Computed values

Crystal & Symmetry & System & Functional & Remark & Electron effective mass [m_e] \\
\hline
HfPtS$_{4}$ & P2/m & -1.6% [001] uniaxial strain & LDA & - & 0.43 \\
ordered Mo$_{0.75}$W$_{0.25}$S$_{2}$ & Imm2 & +1.5% [001] uniaxial strain & GFN1-xTB (tight binding) & - & 0.81 \\
ordered Sc$_{0.5}$In$_{0.5}$N & Cm & - & PBE & - & 0.25 \\
Cs$_{2}$PbGeI$_{6}$ & Fm$\bar{3}$m & - & PBEsol & - & 0.12 \\
LaYAl$_{2}$O$_{6}$ & I$\bar{4}$2m & - & PBE & - & 0.65 \\
InGaN2 & P3m1 & +1.5% biaxial strain in the (11-20) plane & r2SCAN & - & 0.07 \\
ordered W$_{0.5}$Mo$_{0.5}$S$_{2}$ & Pmma & under 3 GPa & GFN1-xTB (tight binding) & - & 1.07 \\
Pb2SnTiO6 & P4/mmm & - & PBE & doubtful & 0.72 \\
ordered GaP$_{0.6}$As$_{0.4}$ & R3m & - & r2SCAN & - & 0.20 \\
CaSrSn2O6 & Fm-3m & - & PW91 & - & 0.19 \\
Zn$_{3}$InScO$_{6}$ & R3m & keeping the Zn$_{3}$InAlO$_{6}$ lattice & r2SCAN+D3(BJ) & - & 0.28 \\
Al$_{3}$P$_{2}$As & Pmm2 & [001], [100] shear strain component = +3.6% & LDA & - & 0.30 \\